Computed values

Task: estimate the DFT-HSE06 result for regular O atom near the a-HfO2/a-InGaZnO4 interface (5.6 Å into the amorphous HfO2 from interface 2, total charge +1, reaction: O-H → H on another O, sought towards the channel's middle) (remark: one path at one site in one model; not checked against measurements).
Answer: forward barrier 1.16 eV, reverse barrier 1.58 eV and reaction energy (final less initial state) -0.43 eV